Computed values

r²SCAN+SOC predicts that a Ti3InN(010) slab (C2/m) (4.1 Å slab) has a theoretical band gap of 0.0 eV.